orthorhombic Nd2TiO5, T/K = 300 by r2SCAN -> median speed of the phonons responsible for heat conduction along the easiest heat-flow direction 2.6 km/s, median lifetime of phonons carrying heat along the best-conducting direction 14 ps
MgHg2S3 (Imm2, no. 44), T/K = 300 by r²SCAN+rVV10 -> median speed of the phonons responsible for heat conduction along the easiest heat-flow direction 2.9 km/s, median lifetime of phonons carrying heat along the best-conducting direction 2.0 ps
HfP2Se6 (R3), at 300 K by r²SCAN+rVV10 -> median speed of the phonons responsible for heat conduction along the easiest heat-flow direction 1.5 km/s, median lifetime of phonons carrying heat along the best-conducting direction 22 ps
NbO2I (Pnma), at 300 K by r²SCAN+rVV10 -> median speed of heat-carrying phonons along the lowest-κ direction 1.5 km/s, median τ_ph (heat carriers, lowest-κ direction) 76 ps
CsSi(P2O7)F (P2_1, no. 4), T/K = 600 by r2SCAN -> median speed of the phonons responsible for heat conduction along the easiest heat-flow direction 1.9 km/s, median lifetime of phonons carrying heat along the best-conducting direction 0.66 ps
Mg2Al2Te2S3 (P-3m1), at 300 K by r²SCAN+rVV10 -> median speed of heat-carrying phonons along the lowest-κ direction 1.4 km/s, median τ_ph (heat carriers, lowest-κ direction) 42 ps
AlVMoO7 (Pnma, no. 62), T/K = 600 by r2SCAN -> median speed of the phonons responsible for heat conduction along the easiest heat-flow direction 3.2 km/s, median lifetime of phonons carrying heat along the best-conducting direction 0.69 ps
Ba3ScRhO6 (R-3c), at 600 K by r2SCAN -> median speed of heat-carrying phonons along the lowest-κ direction 2.0 km/s, median τ_ph (heat carriers, lowest-κ direction) 6.9 ps